DFT results

PBEsol predicts that P_C (site 1 of 3) in Ge2Si3C3Sn2 in P3m1, no. 156 (1 in 9) has a density of states within about 0.4 eV of the Fermi level of 0.125 states/eV per atom.
PBE predicts that Ag2La in Fd-3m, no. 227 (remark: doubtful) has a density of states within about 0.4 eV of the Fermi level of 0.993 states/eV per atom.
PBE gives Hf_Ti (site 2 of 3) in Mo4Ti4C5 in Cm, no. 8 (1 in 8) a density of states within about 0.4 eV of the Fermi level of 0.520 states/eV per atom.
PBE gives Ti4C3 in R-3m, no. 166 a density of states within about 0.4 eV of the Fermi level of 0.637 states/eV per atom.
PBE gives C_B (site 1 of 2) in rhombohedral MoB2 (1 in 16) a density of states within about 0.4 eV of the Fermi level of 0.288 states/eV per atom.
optB86b-vdW gives NaAu2 in Fd-3m a density of states within about 0.4 eV of the Fermi level of 0.261 states/eV per atom.
LDA gives F_i× in Sn3Ge5 in R3m, no. 160 (32-atom cell) a density of states within about 0.4 eV of the Fermi level of 0.116 states/eV per atom.
LAK predicts that C_N in delta-WN (1 in 18) has a density of states within about 0.4 eV of the Fermi level of 0.481 states/eV per atom.
r2SCAN predicts that V_C× in YbC6 in P6_3/mmc, no. 194 (56-atom cell) has a density of states within about 0.4 eV of the Fermi level of 0.376 states/eV per atom.
PBE predicts that Li_Ni in Al3Cu2Ni in P2/m, no. 10 (1 in 4) has a density of states within about 0.4 eV of the Fermi level of 0.225 states/eV per atom.
rev-vdW-DF2 gives ReMoS2Te2 in Imm2, no. 44 a density of states within about 0.4 eV of the Fermi level of 0.412 states/eV per atom.
PBE predicts that V_Hf× in Hf2CO in R-3m, no. 166 (28-atom cell) has a density of states within about 0.4 eV of the Fermi level of 0.243 states/eV per atom.
LDA gives C_N (next to 2 Hf and 4 Ti) in TiHfN2 in P4/mmm, no. 123 (25% C) a density of states within about 0.4 eV of the Fermi level of 0.341 states/eV per atom.
PBE predicts that V_Sb× in CuPt-ordered Ga2AsSb in R3m, no. 160 (52-atom cell) has a density of states within about 0.4 eV of the Fermi level of 0.111 states/eV per atom.
PBE predicts that N substituting for O in BaTi2As2O in P4/mmm (1 in 4) has a density of states within about 0.4 eV of the Fermi level of 0.571 states/eV per atom.
PBEsol predicts that Ti_Hf in NbHfN2 in P3m1, no. 156 (1 in 9) has a density of states within about 0.4 eV of the Fermi level of 0.358 states/eV per atom.
PBEsol predicts that Mn_Ru in PtFe2Ru in P4/mmm, no. 123 (1 in 8) has a density of states within about 0.4 eV of the Fermi level of 1.050 states/eV per atom, a spin polarisation near the Fermi level of 1.01 %, a net spin moment of the cell of 3.071 μB and a largest spin moment on one atom of 2.951 μB.
PBEsol predicts that Ga_Sn (site 1 of 2) in Sn2Au in Pbca, no. 61 (1 in 16) (remark: doubtful: the average over energy may be far from the value at the Fermi level itself, and can even change the other way) has a density of states within about 0.4 eV of the Fermi level of 0.359 states/eV per atom.
PBEsol gives an isolated sheet of ReMoS4 a density of states within about 0.4 eV of the Fermi level of 0.408 states/eV per atom.
PBE predicts that Cd_Sb× (next to 3 Cd and 1 Sn) in SnCdSb2 in R3m, no. 160 (28-atom cell) has a density of states within about 0.4 eV of the Fermi level of 0.219 states/eV per atom.
PBE gives B_i× in tetragonal rutile VO2 (24-atom cell) a density of states within about 0.4 eV of the Fermi level of 0.379 states/eV per atom, a spin polarisation near the Fermi level of 82.78 %, a net spin moment of the cell of 11 μB and a largest spin moment on one atom of 1.411 μB.
optB88-vdW predicts that NaCu2 in Fd-3m has a density of states within about 0.4 eV of the Fermi level of 0.277 states/eV per atom.
PBEsol gives CuO in P42/mmc a density of states within about 0.4 eV of the Fermi level of 0.563 states/eV per atom.
r2SCAN+D4 gives CdAuLi2 in Fm-3m, no. 225 a density of states within about 0.4 eV of the Fermi level of 0.281 states/eV per atom.
PBE+D3(BJ) predicts that Al_Mo (site 2 of 2) in Mo2WNbSe8 in P3m1, no. 156 (25% Al) has a density of states within about 0.4 eV of the Fermi level of 0.284 states/eV per atom.
PBE gives AgFe in P4/mmm, no. 123 a density of states within about 0.4 eV of the Fermi level of 0.922 states/eV per atom, a spin polarisation near the Fermi level of -67.76 % and a largest spin moment on one atom of 2.833 μB.
PBE predicts that BiAgLi2 in F-43m, no. 216 has a density of states within about 0.4 eV of the Fermi level of 0.092 states/eV per atom.
r2SCAN+rVV10 gives Hf_Ta (6-fold site) in VTa2N3 in P-6, no. 174 (25% Hf) a density of states within about 0.4 eV of the Fermi level of 0.181 states/eV per atom.
PBEsol gives V_Ni× (site 2 of 2) in Ni3CoSi8 in Pmmm, no. 47 (24-atom cell) a density of states within about 0.4 eV of the Fermi level of 0.253 states/eV per atom.
PBE predicts that Zn_Ni in NiSi in Pmmn, no. 59 (under +0.75% of biaxial strain in the (001) plane, 6.25% Zn) has a density of states within about 0.4 eV of the Fermi level of 0.355 states/eV per atom.
TPSS gives Zr_V× in VTiZrN3 in P3m1, no. 156 (24-atom cell) a density of states within about 0.4 eV of the Fermi level of 0.461 states/eV per atom, a spin polarisation near the Fermi level of 11.58 %, a net spin moment of the cell of 1.676 μB and a largest spin moment on one atom of 0.615 μB.
PBEsol+D3(BJ) gives V_Mg× in PbMgLi2 in Fm-3m, no. 225 (32-atom cell) (remark: doubtful) a density of states within about 0.4 eV of the Fermi level of 0.264 states/eV per atom.